Computed values

With PBE+U, we obtain for Ca2CrAs2O9 [P21/m, monoclinic] a formation energy of -2.4 eV per atom. Calculations on Sc3InN4 [C2/m, monoclinic] ((001)-plane biaxial strain: +2.25%) with DFT (PBE) yield a theoretical band gap of 1.0 eV. Calculations on Zr3TaTi4Si8 [Pmm2, orthorhombic] with DFT (PBEsol) (remark: doubtful: it includes the strain energy of another functional's geometry) yield a formation energy of -0.6 eV per atom. Calculations on WC-type NbN [P-6m2] with DFT (PBE) yield a density of states within about 0.2 eV of the Fermi level of 0.118 states/eV per atom.